First-principles data

We ran r²SCAN on Sc2TaCo5B2 (space group P4/mbm) and found that its resistivity times mean free path along worst axis is 56.2 ×10⁻¹⁶ Ω m² and its spin polarisation of current is 22 %.